Simulation summary

1. trigonal TlZnSbBr₆ (P312): GGA-PBEsol bulk modulus 18 GPa
2. rhombohedral Nb₄W₂CoPt (R-3m): MACE-MPA-0 (machine-learned potential) formation energy -0.08 eV/atom
3. rhombohedral Mn₃Cr₅Fe₃Si₅ (R3m), +3% biaxial strain in the (0001) plane, other dimensions held: PBEsol+DMFT largest lasting moment of a d shell in the paramagnet 2.825 μB, largest instantaneous moment of a d shell 3.152 μB
4. monoclinic PtZrVTe₆ (Cm): rVV10 magnetic moment 0.16 μB/atom
5. wurtzite boron monophosphide (P6₃mc), +6.75% shear strain between [1-100] and [11-20]: GGA-PBEsol energy relative to the unstrained cell 28.73 meV/atom, shear stress 11.79 GPa
6. trigonal VSn₄Se₁₀ (P-3m1): HSEsol calculated band gap 0.00 eV
7. tetragonal BaNb₅O₈ (P4/m), +1.5% biaxial strain in the (001) plane, other dimensions held: PET-OMAD-S (machine-learned potential) energy relative to the unstrained cell 6.574 meV/atom, mean in-plane stress, positive in tension 5.317 GPa
8. monoclinic CaSnCd₂O₄ (Pm): GGA-PBEsol volume 16.6 Å³/atom